Simulation summary

We ran DFT (r2SCAN) on ordered Ta₀.₂Nb₀.₈C (space group Immm) and found that its formation energy per atom is -0.65 eV/atom. When HfNbN (space group P4/nmm) is calculated with DFT-PBEsol, the theoretical density is 11.45 g/cm^3, the energy relative to competing phases is 52 meV per atom and the density of states at the Fermi level is 0.47 per eV per atom. We ran DFT-PBEsol on BaIn₂Ge₂ (space group P3̄m1) (wavelength: 555, thickness: 200) and found that its minimum principal-axis plasma energy ħω_p,min is 1.45 eV, its ωp,mid/ωp,max (principal values) is 1, its spectral reflectance at 555 nm is 56 %, its plasmonic quality factor −ε1/ε2 at 555 nm is 0.00, its lightness in CIE L*a*b* colour space is 79 and its a* (redness/greenness) is -4. We ran DFT (r2SCAN) on HgTi₃N₂ (space group P6₃/mmc) and found that its volume is 12.6 A^3/atom.